DFT results

## TiZn6 (R-3m)
DFT (PBEsol) results
single-crystal elastic constant C33: 164.4 GPa
single-crystal elastic constant C44: 24.15 GPa
Poisson's ratio from the Hill-averaged bulk and shear moduli: 0.307
longitudinal wave speed c_L in a polycrystal: 4.658 km s⁻¹
polycrystalline transverse sound velocity: 2.459 km s⁻¹
Debye characteristic temperature from elastic data: 332.9 K

## Ca5Bi2O2 (P4/mmm)
DFT (PBEsol) results
single-crystal elastic constant C33: 104.6 GPa
single-crystal elastic constant C44: 34.62 GPa
highest phonon frequency at q = 0 for the cell used in the calculation: 423.4 cm⁻¹
Poisson's ratio from the Hill-averaged bulk and shear moduli: 0.241
longitudinal wave speed c_L in a polycrystal: 4.442 km s⁻¹
polycrystalline transverse sound velocity: 2.595 km s⁻¹

## Zr2TaGe2 (P4/mbm)
r2SCAN meta-GGA results
single-crystal elastic constant C33: 232.3 GPa
single-crystal elastic constant C44: 116.9 GPa
Poisson's ratio from the Hill-averaged bulk and shear moduli: 0.235
longitudinal wave speed c_L in a polycrystal: 5.614 km s⁻¹
polycrystalline transverse sound velocity: 3.303 km s⁻¹
Debye characteristic temperature from elastic data: 413.0 K

## GaAl2B2As5 (R3m)
DFT (PBEsol) results
single-crystal elastic constant C33: 203.9 GPa
single-crystal elastic constant C44: 43.55 GPa
Poisson's ratio from the Hill-averaged bulk and shear moduli: 0.248
estimated Vickers hardness (empirical correlation): 7.875 GPa
longitudinal wave speed c_L in a polycrystal: 5.847 km s⁻¹
polycrystalline transverse sound velocity: 3.385 km s⁻¹

## Hf3NbC2Si2 (P3m1)
DFT (PBEsol) results
single-crystal elastic constant C33: 319.1 GPa
single-crystal elastic constant C44: 154.4 GPa
Poisson's ratio from the Hill-averaged bulk and shear moduli: 0.270
longitudinal wave speed c_L in a polycrystal: 5.651 km s⁻¹
polycrystalline transverse sound velocity: 3.173 km s⁻¹
Debye characteristic temperature from elastic data: 428.9 K

## In3Cu2Co2Sb3 (P3m1)
DFT (PBEsol) results
single-crystal elastic constant C33: 122.8 GPa
single-crystal elastic constant C44: 49.14 GPa
Poisson's ratio from the Hill-averaged bulk and shear moduli: 0.326
longitudinal wave speed c_L in a polycrystal: 4.103 km s⁻¹
polycrystalline transverse sound velocity: 2.087 km s⁻¹
Debye characteristic temperature from elastic data: 261.3 K

## HfTaNb2C4 (R3m)
DFT (PBEsol) results
single-crystal elastic constant C33: 555.0 GPa
single-crystal elastic constant C44: 251.6 GPa
Poisson's ratio from the Hill-averaged bulk and shear moduli: 0.210
longitudinal wave speed c_L in a polycrystal: 7.428 km s⁻¹
polycrystalline transverse sound velocity: 4.498 km s⁻¹
Debye characteristic temperature from elastic data: 660.2 K

## YNbN2 (P63/mmc)
DFT (PBEsol) results
single-crystal elastic constant C33: 520.8 GPa
single-crystal elastic constant C44: 177.5 GPa
Poisson's ratio from the Hill-averaged bulk and shear moduli: 0.226
longitudinal wave speed c_L in a polycrystal: 8.088 km s⁻¹
polycrystalline transverse sound velocity: 4.815 km s⁻¹
Debye characteristic temperature from elastic data: 695.2 K

## Sc2HfRu3 (P4/mmm)
DFT (PBEsol) results
single-crystal elastic constant C33: 306.5 GPa
single-crystal elastic constant C44: 61.42 GPa
Poisson's ratio from the Hill-averaged bulk and shear moduli: 0.305
longitudinal wave speed c_L in a polycrystal: 5.319 km s⁻¹
polycrystalline transverse sound velocity: 2.816 km s⁻¹
Debye characteristic temperature from elastic data: 371.2 K

## Zr6RuIn2 (P-62m)
HSE06 hybrid DFT results
single-crystal elastic constant C33: 165.4 GPa
single-crystal elastic constant C44: 52.79 GPa
Poisson's ratio from the Hill-averaged bulk and shear moduli: 0.325
longitudinal wave speed c_L in a polycrystal: 4.644 km s⁻¹
polycrystalline transverse sound velocity: 2.365 km s⁻¹
Debye characteristic temperature from elastic data: 282.0 K

## SrCu2Sn (P63/mmc)
r2SCAN meta-GGA results
single-crystal elastic constant C33: 83.88 GPa
single-crystal elastic constant C44: 14.62 GPa
Poisson's ratio from the Hill-averaged bulk and shear moduli: 0.283
longitudinal wave speed c_L in a polycrystal: 3.920 km s⁻¹
polycrystalline transverse sound velocity: 2.157 km s⁻¹
Debye characteristic temperature from elastic data: 252.3 K

## V4W (R-3m)
DFT (PBEsol) results
single-crystal elastic constant C33: 281.1 GPa
single-crystal elastic constant C44: 71.45 GPa
Poisson's ratio from the Hill-averaged bulk and shear moduli: 0.384
longitudinal wave speed c_L in a polycrystal: 5.538 km s⁻¹
polycrystalline transverse sound velocity: 2.404 km s⁻¹
Debye characteristic temperature from elastic data: 339.7 K

## YTi6Sn4 (R-3m)
DFT (PBEsol) results
single-crystal elastic constant C33: 241.8 GPa
single-crystal elastic constant C44: 30.07 GPa
Poisson's ratio from the Hill-averaged bulk and shear moduli: 0.376
longitudinal wave speed c_L in a polycrystal: 4.732 km s⁻¹
polycrystalline transverse sound velocity: 2.111 km s⁻¹
Debye characteristic temperature from elastic data: 264.3 K

## ZrMoO4 (I41/amd)
DFT (PBEsol) results
single-crystal elastic constant C33: 542.4 GPa
single-crystal elastic constant C44: 95.33 GPa
largest on-site spin moment: 1.377 μB
Poisson's ratio from the Hill-averaged bulk and shear moduli: 0.296
longitudinal wave speed c_L in a polycrystal: 8.109 km s⁻¹
polycrystalline transverse sound velocity: 4.363 km s⁻¹

## Mg6Sn2O (P-3m1)
DFT (PBEsol) results
single-crystal elastic constant C33: 94.68 GPa
single-crystal elastic constant C44: 20.20 GPa
highest phonon frequency at q = 0 for the cell used in the calculation: 337.6 cm⁻¹
Poisson's ratio from the Hill-averaged bulk and shear moduli: 0.303
longitudinal wave speed c_L in a polycrystal: 4.870 km s⁻¹
polycrystalline transverse sound velocity: 2.591 km s⁻¹

## Ca3Ni7Ge2 (R-3m)
r2SCAN meta-GGA results
single-crystal elastic constant C33: 209.3 GPa
single-crystal elastic constant C44: 52.52 GPa
Poisson's ratio from the Hill-averaged bulk and shear moduli: 0.284
longitudinal wave speed c_L in a polycrystal: 5.306 km s⁻¹
polycrystalline transverse sound velocity: 2.912 km s⁻¹
Debye characteristic temperature from elastic data: 391.6 K

## ZrRh6Ge4 (P-6m2)
DFT (PBEsol) results
single-crystal elastic constant C33: 288.9 GPa
single-crystal elastic constant C44: 94.54 GPa
Poisson's ratio from the Hill-averaged bulk and shear moduli: 0.335

## Ti3Nb3GeSi2 (P-62m)
HSE06 hybrid DFT results
single-crystal elastic constant C33: 266.5 GPa
single-crystal elastic constant C44: 113.0 GPa
Poisson's ratio from the Hill-averaged bulk and shear moduli: 0.273
longitudinal wave speed c_L in a polycrystal: 6.982 km s⁻¹
polycrystalline transverse sound velocity: 3.900 km s⁻¹
Debye characteristic temperature from elastic data: 514.2 K

## Ta2NbGe2 (P4/mbm)
DFT (PBEsol) results
single-crystal elastic constant C33: 279.1 GPa
single-crystal elastic constant C44: 131.2 GPa
Poisson's ratio from the Hill-averaged bulk and shear moduli: 0.296
longitudinal wave speed c_L in a polycrystal: 5.194 km s⁻¹
polycrystalline transverse sound velocity: 2.796 km s⁻¹
Debye characteristic temperature from elastic data: 366.1 K

## Y2Ni2Te (P-6m2)
DFT (PBEsol) results
single-crystal elastic constant C33: 136.5 GPa
single-crystal elastic constant C44: 28.89 GPa
Poisson's ratio from the Hill-averaged bulk and shear moduli: 0.349
longitudinal wave speed c_L in a polycrystal: 4.356 km s⁻¹
polycrystalline transverse sound velocity: 2.098 km s⁻¹
Debye characteristic temperature from elastic data: 252.6 K

## MgPd4Zn3 (P4/mmm)
DFT (PBEsol) results
single-crystal elastic constant C33: 173.9 GPa
single-crystal elastic constant C44: 88.91 GPa
Poisson's ratio from the Hill-averaged bulk and shear moduli: 0.319

## HfZrO (P3m1)
r2SCAN meta-GGA results
single-crystal elastic constant C33: 307.6 GPa
single-crystal elastic constant C44: 113.4 GPa
Poisson's ratio from the Hill-averaged bulk and shear moduli: 0.251
longitudinal wave speed c_L in a polycrystal: 5.666 km s⁻¹
polycrystalline transverse sound velocity: 3.268 km s⁻¹
Debye characteristic temperature from elastic data: 431.5 K

## Sr4MgIn3 (R-3m)
r2SCAN meta-GGA results
single-crystal elastic constant C33: 69.27 GPa
single-crystal elastic constant C44: 16.14 GPa
Poisson's ratio from the Hill-averaged bulk and shear moduli: 0.228
longitudinal wave speed c_L in a polycrystal: 3.486 km s⁻¹
polycrystalline transverse sound velocity: 2.068 km s⁻¹
Debye characteristic temperature from elastic data: 210.6 K

## AuCuIn2Te4 (I-4)
DFT (PBEsol) results
single-crystal elastic constant C33: 65.39 GPa
single-crystal elastic constant C44: 25.41 GPa
Poisson's ratio from the Hill-averaged bulk and shear moduli: 0.340